DFT results

compound; space group; method; result
PaPt2Zn; R-3m, #166; DFT (r2SCAN); "mean atoms-in-molecules (AIM) charge on Pa 1.93 e; mean atoms-in-molecules (AIM) charge on Pt -1.19 e; mean atoms-in-molecules (AIM) charge on Zn 0.44 e"
Fe2RuPt8; C2/m, #12; DFT (r2SCAN); "mean atoms-in-molecules (AIM) charge on Fe 0.97 e; mean atoms-in-molecules (AIM) charge on Ru 0.56 e; mean atoms-in-molecules (AIM) charge on Pt -0.31 e"
MgPt2Zn3Si2; P3m1; DFT (r2SCAN); "mean atoms-in-molecules (AIM) charge on Mg 1.64 e; mean atoms-in-molecules (AIM) charge on Pt -2.01 e; mean atoms-in-molecules (AIM) charge on Zn 0.41 e; mean atoms-in-molecules (AIM) charge on Si 0.58 e"
NH4V(HPO3)2; Cmc21, #36; r²SCAN+U+rVV10; "mean atoms-in-molecules (AIM) charge on N -1.15 e; mean atoms-in-molecules (AIM) charge on H 0.14 e; mean atoms-in-molecules (AIM) charge on V 2.07 e; mean atoms-in-molecules (AIM) charge on P 3.67 e; mean atoms-in-molecules (AIM) charge on O -1.52 e"
ZnNiPt2O6; Cmmm; r²SCAN+U; "mean atoms-in-molecules (AIM) charge on Zn 1.38 e; mean atoms-in-molecules (AIM) charge on Ni 1.09 e; mean atoms-in-molecules (AIM) charge on Pt 1.63 e; mean atoms-in-molecules (AIM) charge on O -0.95 e"
TiCoAl; Pnma, #62; DFT (r2SCAN); "mean atoms-in-molecules (AIM) charge on Ti 1.30 e; mean atoms-in-molecules (AIM) charge on Co -2.73 e; mean atoms-in-molecules (AIM) charge on Al 1.44 e"
Mg2Pd3Sn; R-3m; DFT (r2SCAN); "mean atoms-in-molecules (AIM) charge on Mg 1.56 e; mean atoms-in-molecules (AIM) charge on Pd -1.06 e; mean atoms-in-molecules (AIM) charge on Sn 0.06 e"
Y5Cu2Bi; I4/mcm; DFT (r2SCAN); "mean atoms-in-molecules (AIM) charge on Y 1.33 e; mean atoms-in-molecules (AIM) charge on Cu -2.12 e; mean atoms-in-molecules (AIM) charge on Bi -2.14 e"
PuSeI; Pmmn, #59; r²SCAN+rVV10; "mean atoms-in-molecules (AIM) charge on Pu 1.75 e; mean atoms-in-molecules (AIM) charge on Se -1.16 e; mean atoms-in-molecules (AIM) charge on I -0.60 e"
Sc12Ni5Sn; Immm; DFT (r2SCAN); "mean atoms-in-molecules (AIM) charge on Sc 1.14 e; mean atoms-in-molecules (AIM) charge on Ni -2.24 e; mean atoms-in-molecules (AIM) charge on Sn -2.50 e"
KVO2(HPO4); Pbca, #61; DFT (r2SCAN); "mean atoms-in-molecules (AIM) charge on K 0.90 e; mean atoms-in-molecules (AIM) charge on V 2.32 e; mean atoms-in-molecules (AIM) charge on H 0.68 e; mean atoms-in-molecules (AIM) charge on P 3.88 e; mean atoms-in-molecules (AIM) charge on O -1.30 e"
Hf3Ni4Sb2As2; I-42m, #121; DFT (r2SCAN); "mean atoms-in-molecules (AIM) charge on Hf 1.65 e; mean atoms-in-molecules (AIM) charge on Ni -0.61 e; mean atoms-in-molecules (AIM) charge on Sb -0.42 e; mean atoms-in-molecules (AIM) charge on As -0.82 e"
V3Fe2Pt3; Immm, #71; DFT (r2SCAN); "mean atoms-in-molecules (AIM) charge on V 1.10 e; mean atoms-in-molecules (AIM) charge on Fe 0.19 e; mean atoms-in-molecules (AIM) charge on Pt -1.23 e"
C8H12CdN6O4S2; P21/c; r²SCAN+rVV10; "mean atoms-in-molecules (AIM) charge on Cd 1.29 e; mean atoms-in-molecules (AIM) charge on C 0.65 e; mean atoms-in-molecules (AIM) charge on O -1.26 e; mean atoms-in-molecules (AIM) charge on N -1.35 e; mean atoms-in-molecules (AIM) charge on H 0.58 e; mean atoms-in-molecules (AIM) charge on S -0.21 e"
Zr2Ir3PtSi4; P-4m2; DFT (r2SCAN); "mean atoms-in-molecules (AIM) charge on Zr 1.78 e; mean atoms-in-molecules (AIM) charge on Ir -2.51 e; mean atoms-in-molecules (AIM) charge on Pt -1.44 e; mean atoms-in-molecules (AIM) charge on Si 1.35 e"
Fe4NiPd15; P4/mmm, #123; DFT (r2SCAN); "mean atoms-in-molecules (AIM) charge on Fe 0.85 e; mean atoms-in-molecules (AIM) charge on Ni 0.39 e; mean atoms-in-molecules (AIM) charge on Pd -0.25 e"
SrAlIrO6; P312, #149; DFT (r2SCAN); "mean atoms-in-molecules (AIM) charge on Sr 1.71 e; mean atoms-in-molecules (AIM) charge on Al 2.58 e; mean atoms-in-molecules (AIM) charge on Ir 2.42 e; mean atoms-in-molecules (AIM) charge on O -1.12 e"
FrCuCm2S4; Cmcm, #63; r²SCAN+rVV10; "mean atoms-in-molecules (AIM) charge on Fr 0.79 e; mean atoms-in-molecules (AIM) charge on Cu 0.47 e; mean net atomic charge of curium from Bader analysis 1.83 e; mean atoms-in-molecules (AIM) charge on S -1.23 e"
NdPS; Pnma, #62; DFT (r2SCAN); "mean atoms-in-molecules (AIM) charge on Nd 1.87 e; mean atoms-in-molecules (AIM) charge on P -0.56 e; mean atoms-in-molecules (AIM) charge on S -1.30 e"
AgCuS; Pnma, #62; DFT (r2SCAN); "mean atoms-in-molecules (AIM) charge on Ag 0.33 e; mean atoms-in-molecules (AIM) charge on Cu 0.44 e; mean atoms-in-molecules (AIM) charge on S -0.78 e"
Sc4SnS2; Cmcm, #63; DFT (r2SCAN); "mean atoms-in-molecules (AIM) charge on Sc 1.36 e; mean atoms-in-molecules (AIM) charge on Sn -1.95 e; mean atoms-in-molecules (AIM) charge on S -1.74 e"
Ca4IrIn; P-1; DFT (r2SCAN); "mean atoms-in-molecules (AIM) charge on Ca 1.23 e; mean atoms-in-molecules (AIM) charge on Ir -2.23 e; mean atoms-in-molecules (AIM) charge on In -2.69 e"
NiPd3O6; Cmmm, #65; r²SCAN+U; "mean atoms-in-molecules (AIM) charge on Ni 1.38 e; mean atoms-in-molecules (AIM) charge on Pd 1.32 e; mean atoms-in-molecules (AIM) charge on O -0.89 e"
CaPt12B6; R-3m, #166; DFT (r2SCAN); "mean atoms-in-molecules (AIM) charge on Ca 1.61 e; mean atoms-in-molecules (AIM) charge on Pt -0.36 e; mean atoms-in-molecules (AIM) charge on B 0.45 e"